Calculated properties

With r2SCAN with half a core hole, we obtain for an O atom (neighbours Zn at 1.89 Å (which has 4 O), Zn at 1.89 Å (4 O), In at 2.06 Å (5 O)) in In-Ga-Zn oxide (amorphous, 2:1:1 metal atomic ratio) (defect-free, melt-quenched sample 7, broadened by 1 eV, energy scale aligned to the experimental peak of ZnO) (remark: not checked against measurements; a learned potential made the glass) an O K-edge absorption intensity at the top of peak 1 of 2 (as a cross section) of 1.05 Mb and an O K-edge XAS peak cross-section (peak 2 of 2) of 0.71 Mb. With DFT (r2SCAN), we obtain for layered hexagonal (held flat) GaN with Mg on 16.7% of the cation sites and Si on 16.7% of the cation sites (clamped to the wurtzite phase's (0001) plane at 0% biaxial strain, one quasi-random Ga32Mg8Si8N48 cell) (remark: not checked against measurements) a lattice parameter a of 3.171 Å and a c-axis lattice parameter of 4.974 Å.